Relaxed structures from a DFT study of the Si vacancy at the C core of the Lomer edge dislocation in SiC (F-43m)

They can include metastable forms and reference structures, such as a clean host or a free molecule. Learned potentials proposed many of the starting structures, and made any amorphous part.

The defect in the dipole's cell (C280Si279, charge +1, net moment 1 μB), relaxed in r2SCAN:
559
Lattice="15.3561 -15.482 -1.5404 15.3562 15.482 1.5401 0 0 12.3218" pbc="T T T"
Si 15.171 -13.819 0
C 13.71 -12.658 0
C 16.879 -12.731 0
Si 18.806 -9.451 0
Si 15.722 -9.401 0
Si 12.72 -9.304 0
Si 9.734 -9.159 0
C 20.418 -8.365 0
C 14.261 -8.258 0
C 17.294 -8.311 0
C 8.193 -8.163 0
C 11.273 -8.174 0
Si 6.647 -5.143 0.001
Si 9.725 -5.141 0.001
Si 12.735 -5.054 0
Si 15.729 -4.984 0
Si 18.814 -4.958 -0.001
Si 21.961 -4.899 -0.001
Si 25.119 -4.901 -0.001
C 8.185 -4.16 0.001
C 5.173 -4.045 0.001
C 11.197 -4.041 0.001
C 14.167 -3.894 0
C 17.217 -3.86 0
C 20.338 -3.803 -0.001
C 26.743 -3.807 -0.001
C 23.539 -3.711 -0.001
Si 7.028 -1.025 0.001
Si 9.334 -1.023 0.001
Si 4.153 -0.669 0.001
Si 12.207 -0.667 0.001
Si 1.088 -0.575 0.004
Si 15.267 -0.576 0.001
Si 18.373 -0.517 0.002
Si 28.683 -0.504 0.01
Si 21.532 -0.396 0.003
Si 25.533 -0.41 -0.001
C 15.007 -14.908 1.54
Si 14.01 -11.57 1.535
Si 17.079 -11.638 1.538
C 18.729 -10.569 1.539
C 15.619 -10.499 1.537
C 12.636 -10.367 1.534
Si 8.189 -7.155 1.544
Si 11.273 -7.16 1.545
Si 14.279 -7.187 1.54
Si 17.313 -7.198 1.539
Si 20.425 -7.218 1.539
Si 23.54 -7.225 1.54
C 6.641 -6.157 1.541
C 9.735 -6.154 1.543
C 12.778 -6.099 1.542
C 15.782 -6.079 1.54
C 18.86 -6.083 1.54
C 21.983 -6.051 1.54
Si 8.183 -3.158 1.541
Si 5.242 -3.002 1.54
Si 11.123 -2.999 1.541
Si 14.045 -2.81 1.54
Si 17.099 -2.758 1.54
Si 20.249 -2.686 1.54
Si 26.825 -2.689 1.54
Si 23.534 -2.566 1.54
C 6.764 -2.035 1.54
C 9.6 -2.033 1.541
C 3.913 -1.75 1.54
C 12.45 -1.747 1.54
C 15.475 -1.664 1.54
C 18.57 -1.615 1.54
C 28.499 -1.613 1.54
C 21.771 -1.499 1.54
C 25.294 -1.502 1.54
Si 6.2 1.438 1.54
Si 10.156 1.44 1.54
Si 2.982 1.598 1.54
Si 13.363 1.6 1.54
Si 16.492 1.66 1.54
Si 19.6 1.743 1.54
Si 27.284 1.77 1.54
Si 22.683 2.061 1.54
C 8.182 2.412 1.54
C 4.737 2.654 1.54
C 11.619 2.655 1.54
C 14.816 2.751 1.54
C 17.932 2.812 1.54
C 20.982 2.982 1.541
C 25.898 3.119 1.541
C 24.135 3.23 1.541
Si 6.612 5.933 1.54
Si 9.756 5.933 1.54
Si 12.92 6.029 1.54
Si 16.012 6.075 1.54
Si 19.029 6.153 1.54
Si 22.038 6.279 1.54
C 8.184 7.096 1.54
C 11.308 7.116 1.54
C 14.437 7.165 1.54
C 17.483 7.207 1.54
C 20.49 7.27 1.54
Si 18.998 10.417 1.541
Si 12.912 10.519 1.54
Si 16 10.491 1.541
C 14.509 11.619 1.542
C 17.562 11.579 1.541
Si 15.284 -13.821 3.08
C 13.883 -12.656 3.079
C 16.938 -12.728 3.08
Si 18.809 -9.451 3.079
Si 15.725 -9.401 3.077
Si 12.72 -9.306 3.08
Si 9.73 -9.155 3.104
C 20.42 -8.365 3.079
C 14.262 -8.259 3.078
C 17.296 -8.311 3.078
C 8.187 -8.164 3.089
C 11.273 -8.174 3.091
Si 6.645 -5.143 3.081
Si 9.725 -5.14 3.083
Si 12.735 -5.053 3.082
Si 15.729 -4.984 3.08
Si 18.815 -4.958 3.08
Si 21.961 -4.899 3.081
Si 25.119 -4.901 3.08
C 8.184 -4.16 3.081
C 5.172 -4.045 3.08
C 11.197 -4.041 3.081
C 14.168 -3.894 3.081
C 17.217 -3.86 3.08
C 20.338 -3.803 3.081
C 26.743 -3.807 3.08
C 23.539 -3.712 3.081
Si 7.028 -1.024 3.08
Si 9.334 -1.023 3.08
Si 4.152 -0.669 3.079
Si 12.207 -0.666 3.08
Si 1.088 -0.576 3.077
Si 15.267 -0.576 3.079
Si 18.373 -0.517 3.079
Si 28.683 -0.505 3.07
Si 21.532 -0.398 3.076
Si 25.534 -0.411 3.08
C 5.873 0.382 3.08
C 10.487 0.384 3.081
C 2.761 0.516 3.081
C 13.595 0.519 3.08
C 16.696 0.574 3.081
C 19.808 0.656 3.084
C 27.227 0.662 3.082
C 22.804 0.987 3.145
Si 8.183 3.571 3.08
Si 4.881 3.757 3.08
Si 11.483 3.758 3.08
Si 14.64 3.844 3.079
Si 17.711 3.905 3.077
Si 20.691 4.075 3.064
Si 26.417 4.136 3.078
Si 23.649 4.279 3.066
C 6.582 4.773 3.08
C 9.784 4.774 3.08
C 12.994 4.913 3.08
C 16.108 4.979 3.078
C 19.118 5.082 3.068
C 22.09 5.239 3.056
C 25.084 5.354 3.112
Si 11.301 8.263 3.08
Si 14.418 8.278 3.079
Si 17.458 8.282 3.078
Si 20.472 8.3 3.077
C 9.742 9.43 3.08
C 12.869 9.394 3.08
C 15.951 9.394 3.079
C 18.962 9.365 3.079
Si 14.62 12.724 3.08
Si 17.677 12.667 3.08
C 16.244 13.814 3.08
C 24.24 0.871 3.345
C 15.046 -14.908 4.621
Si 14.058 -11.563 4.62
Si 17.104 -11.634 4.62
C 18.743 -10.566 4.62
C 15.646 -10.491 4.62
C 12.668 -10.364 4.62
Si 8.183 -7.155 4.626
Si 11.274 -7.157 4.627
Si 14.28 -7.187 4.62
Si 17.314 -7.198 4.62
Si 20.426 -7.217 4.62
Si 23.54 -7.225 4.62
C 6.636 -6.158 4.622
C 9.733 -6.154 4.624
C 12.78 -6.097 4.624
C 15.783 -6.079 4.62
C 18.861 -6.083 4.62
C 21.983 -6.051 4.621
Si 8.182 -3.157 4.62
Si 5.242 -3.002 4.62
Si 11.123 -2.998 4.62
Si 14.045 -2.809 4.62
Si 17.099 -2.758 4.62
Si 20.253 -2.681 4.622
Si 26.832 -2.691 4.624
Si 23.54 -2.564 4.625
C 6.764 -2.035 4.62
C 9.6 -2.033 4.62
C 3.915 -1.75 4.62
C 12.45 -1.746 4.62
C 15.474 -1.663 4.62
C 18.568 -1.613 4.62
C 28.505 -1.609 4.615
C 21.775 -1.493 4.623
C 25.308 -1.513 4.633
Si 6.216 1.438 4.62
Si 10.148 1.44 4.62
Si 3.022 1.599 4.62
Si 13.342 1.6 4.62
Si 16.436 1.661 4.621
Si 19.458 1.75 4.622
Si 27.62 1.755 4.62
Si 22.262 2.106 4.635
C 8.183 2.409 4.62
C 4.757 2.654 4.62
C 11.608 2.655 4.621
C 14.784 2.754 4.621
C 17.842 2.822 4.621
C 20.718 3.047 4.62
C 26.376 3.062 4.617
C 23.558 3.327 4.619
Si 6.613 5.933 4.62
Si 9.755 5.934 4.62
Si 12.917 6.03 4.62
Si 16.006 6.076 4.617
Si 19.023 6.152 4.611
Si 22.035 6.27 4.609
C 8.184 7.097 4.62
C 11.306 7.116 4.62
C 14.434 7.166 4.619
C 17.478 7.207 4.614
C 20.487 7.265 4.61
Si 18.997 10.416 4.619
Si 12.912 10.519 4.62
Si 15.999 10.491 4.619
C 14.509 11.619 4.619
C 17.561 11.578 4.619
Si 24.839 2.099 4.65
Si 15.299 -13.821 6.161
C 13.9 -12.652 6.161
C 16.95 -12.726 6.161
Si 15.734 -9.396 6.161
Si 18.814 -9.449 6.161
Si 12.731 -9.305 6.161
Si 9.729 -9.185 6.161
C 20.423 -8.364 6.161
C 14.269 -8.257 6.161
C 17.302 -8.308 6.161
C 8.187 -8.177 6.161
C 11.269 -8.188 6.161
Si 6.643 -5.142 6.161
Si 9.724 -5.137 6.161
Si 12.737 -5.05 6.161
Si 15.729 -4.984 6.161
Si 18.815 -4.958 6.161
Si 21.961 -4.899 6.162
Si 25.12 -4.901 6.162
C 8.182 -4.159 6.161
C 5.171 -4.045 6.16
C 11.197 -4.039 6.161
C 14.169 -3.892 6.16
C 17.217 -3.86 6.16
C 20.339 -3.802 6.162
C 26.747 -3.81 6.163
C 23.54 -3.713 6.163
Si 7.031 -1.027 6.161
Si 9.334 -1.025 6.161
Si 4.164 -0.671 6.161
Si 12.202 -0.667 6.161
Si 1.111 -0.582 6.161
Si 15.257 -0.578 6.161
Si 18.36 -0.519 6.161
Si 28.718 -0.519 6.16
Si 21.546 -0.377 6.161
Si 25.533 -0.389 6.164
C 5.883 0.382 6.161
C 10.483 0.384 6.161
C 2.78 0.517 6.161
C 13.586 0.52 6.161
C 16.678 0.576 6.161
C 19.774 0.668 6.162
C 27.305 0.669 6.161
C 24.335 1.038 6.18
C 22.738 1.054 6.169
Si 8.184 3.571 6.16
Si 4.892 3.758 6.16
Si 11.475 3.758 6.161
Si 14.621 3.847 6.161
Si 17.672 3.915 6.16
Si 20.618 4.106 6.161
Si 26.475 4.117 6.163
Si 23.552 4.302 6.162
C 6.587 4.775 6.16
C 9.781 4.775 6.161
C 12.983 4.915 6.161
C 16.083 4.987 6.16
C 19.067 5.107 6.16
C 22.023 5.273 6.158
C 25.074 5.287 6.164
Si 11.3 8.263 6.16
Si 14.415 8.279 6.159
Si 17.454 8.281 6.157
Si 20.469 8.296 6.155
C 9.742 9.43 6.161
C 12.868 9.394 6.16
C 15.949 9.394 6.158
C 18.96 9.362 6.157
Si 14.623 12.724 6.157
Si 17.68 12.665 6.159
C 16.249 13.815 6.158
C 15.046 -14.908 7.701
Si 14.058 -11.563 7.702
Si 17.104 -11.634 7.702
C 18.743 -10.566 7.702
C 15.646 -10.491 7.702
C 12.668 -10.364 7.701
Si 8.184 -7.155 7.696
Si 11.274 -7.157 7.695
Si 14.28 -7.187 7.702
Si 17.314 -7.197 7.702
Si 20.426 -7.217 7.702
Si 23.541 -7.225 7.702
C 6.636 -6.158 7.699
C 9.733 -6.154 7.698
C 12.78 -6.097 7.698
C 15.783 -6.078 7.702
C 18.861 -6.083 7.702
C 21.983 -6.052 7.701
Si 8.183 -3.158 7.701
Si 5.244 -3.004 7.701
Si 11.123 -2.999 7.701
Si 14.043 -2.81 7.701
Si 17.097 -2.759 7.701
Si 20.254 -2.678 7.701
Si 26.832 -2.686 7.701
Si 23.54 -2.559 7.701
C 6.765 -2.036 7.701
C 9.6 -2.034 7.701
C 3.919 -1.751 7.701
C 12.449 -1.747 7.701
C 15.471 -1.664 7.701
C 18.565 -1.614 7.701
C 28.517 -1.617 7.701
C 21.774 -1.489 7.701
C 25.312 -1.5 7.701
Si 6.222 1.438 7.701
Si 10.145 1.44 7.701
Si 3.032 1.599 7.701
Si 13.336 1.6 7.701
Si 16.427 1.662 7.701
Si 19.445 1.756 7.701
Si 27.64 1.758 7.701
Si 22.255 2.096 7.702
Si 24.834 2.098 7.7
C 8.184 2.408 7.701
C 4.763 2.655 7.701
C 11.604 2.656 7.701
C 14.776 2.756 7.701
C 17.829 2.827 7.701
C 20.707 3.049 7.701
C 26.381 3.055 7.701
C 23.547 3.327 7.701
Si 6.614 5.934 7.701
Si 9.754 5.934 7.701
Si 12.912 6.032 7.701
Si 15.995 6.08 7.701
Si 19.003 6.165 7.701
Si 22.01 6.285 7.701
C 8.184 7.097 7.701
C 11.304 7.117 7.701
C 14.427 7.17 7.701
C 17.464 7.216 7.701
C 20.469 7.277 7.701
Si 18.998 10.412 7.7
Si 12.914 10.518 7.702
Si 16.001 10.489 7.7
C 14.511 11.618 7.699
C 17.563 11.576 7.7
Si 15.284 -13.821 9.241
C 13.884 -12.656 9.243
C 16.938 -12.728 9.241
Si 18.809 -9.451 9.243
Si 15.725 -9.4 9.245
Si 12.719 -9.306 9.242
Si 9.73 -9.155 9.218
C 20.42 -8.365 9.242
C 14.262 -8.259 9.244
C 17.296 -8.311 9.243
C 8.187 -8.164 9.233
C 11.273 -8.174 9.231
Si 6.646 -5.143 9.241
Si 9.725 -5.14 9.239
Si 12.735 -5.053 9.24
Si 15.729 -4.984 9.242
Si 18.815 -4.957 9.241
Si 21.962 -4.899 9.24
Si 25.12 -4.901 9.24
C 8.184 -4.16 9.241
C 5.173 -4.045 9.242
C 11.197 -4.041 9.241
C 14.167 -3.894 9.241
C 17.217 -3.859 9.242
C 20.339 -3.801 9.24
C 26.747 -3.81 9.239
C 23.54 -3.712 9.239
Si 7.032 -1.027 9.241
Si 9.334 -1.025 9.242
Si 4.164 -0.671 9.242
Si 12.202 -0.668 9.242
Si 1.111 -0.582 9.242
Si 15.257 -0.578 9.242
Si 18.36 -0.519 9.241
Si 28.719 -0.519 9.242
Si 21.546 -0.377 9.241
Si 25.533 -0.388 9.237
C 5.883 0.382 9.242
C 10.483 0.384 9.242
C 2.78 0.517 9.242
C 13.586 0.519 9.242
C 16.678 0.576 9.241
C 19.774 0.668 9.24
C 27.305 0.67 9.241
C 24.336 1.039 9.219
C 22.738 1.055 9.234
Si 8.184 3.571 9.242
Si 4.892 3.758 9.242
Si 11.475 3.758 9.242
Si 14.621 3.847 9.242
Si 17.672 3.915 9.242
Si 20.618 4.106 9.242
Si 26.475 4.116 9.24
Si 23.552 4.301 9.24
C 6.587 4.775 9.242
C 9.781 4.775 9.242
C 12.983 4.915 9.242
C 16.083 4.987 9.242
C 19.067 5.107 9.243
C 22.024 5.272 9.245
C 25.074 5.287 9.239
Si 11.301 8.263 9.242
Si 14.416 8.279 9.243
Si 17.455 8.282 9.245
Si 20.469 8.297 9.247
C 9.743 9.429 9.242
C 12.87 9.393 9.242
C 15.949 9.395 9.244
C 18.96 9.363 9.245
Si 14.63 12.719 9.241
Si 17.685 12.662 9.241
C 16.256 13.811 9.241
C 15.007 -14.907 10.782
Si 14.01 -11.57 10.787
Si 17.079 -11.638 10.784
C 18.729 -10.569 10.783
C 15.619 -10.499 10.785
C 12.636 -10.367 10.787
Si 8.189 -7.155 10.778
Si 11.273 -7.159 10.777
Si 14.279 -7.187 10.782
Si 17.313 -7.198 10.782
Si 20.425 -7.217 10.782
Si 23.541 -7.225 10.782
C 6.641 -6.157 10.781
C 9.735 -6.154 10.78
C 12.778 -6.099 10.781
C 15.782 -6.078 10.782
C 18.86 -6.083 10.781
C 21.983 -6.051 10.781
Si 8.184 -3.158 10.782
Si 5.243 -3.002 10.783
Si 11.123 -2.999 10.782
Si 14.044 -2.81 10.782
Si 17.099 -2.758 10.782
Si 20.253 -2.68 10.78
Si 26.832 -2.69 10.778
Si 23.54 -2.563 10.777
C 6.765 -2.035 10.782
C 9.6 -2.034 10.783
C 3.916 -1.75 10.783
C 12.45 -1.747 10.782
C 15.473 -1.663 10.783
C 18.568 -1.613 10.782
C 28.506 -1.609 10.787
C 21.775 -1.492 10.779
C 25.308 -1.513 10.768
Si 6.216 1.438 10.782
Si 10.148 1.44 10.782
Si 3.022 1.599 10.782
Si 13.342 1.6 10.782
Si 16.436 1.661 10.781
Si 19.458 1.75 10.78
Si 27.62 1.756 10.782
Si 22.263 2.104 10.768
Si 24.839 2.096 10.75
C 8.183 2.409 10.782
C 4.757 2.654 10.782
C 11.608 2.655 10.782
C 14.784 2.754 10.782
C 17.842 2.822 10.781
C 20.718 3.046 10.782
C 26.376 3.061 10.784
C 23.558 3.326 10.784
Si 6.613 5.933 10.783
Si 9.756 5.934 10.782
Si 12.917 6.03 10.783
Si 16.006 6.076 10.785
Si 19.023 6.152 10.792
Si 22.035 6.27 10.794
C 8.184 7.097 10.782
C 11.306 7.116 10.782
C 14.434 7.167 10.784
C 17.478 7.207 10.788
C 20.487 7.265 10.793
Si 18.998 10.416 10.784
Si 12.914 10.519 10.782
Si 16 10.491 10.784
C 14.511 11.62 10.785
C 17.563 11.578 10.784
C 24.241 0.871 12.058
C 5.873 0.381 12.322
C 10.487 0.383 12.322
C 2.761 0.516 12.322
C 13.595 0.519 12.322
C 16.696 0.574 12.321
C 19.807 0.656 12.318
C 27.227 0.662 12.32
C 22.801 0.989 12.261
Si 8.183 3.571 12.323
Si 4.881 3.757 12.323
Si 11.483 3.758 12.322
Si 14.64 3.844 12.323
Si 17.711 3.905 12.326
Si 20.691 4.075 12.339
Si 26.417 4.135 12.324
Si 23.649 4.278 12.336
C 6.582 4.773 12.323
C 9.784 4.774 12.322
C 12.994 4.913 12.323
C 16.108 4.979 12.324
C 19.118 5.082 12.334
C 22.09 5.238 12.346
C 25.083 5.353 12.291
Si 11.302 8.263 12.322
Si 14.418 8.279 12.323
Si 17.458 8.282 12.325
Si 20.472 8.301 12.325
C 9.743 9.43 12.322
C 12.87 9.394 12.323
C 15.951 9.394 12.324
C 18.962 9.365 12.324
Si 14.623 12.725 12.326
Si 17.68 12.667 12.324
C 16.249 13.816 12.325
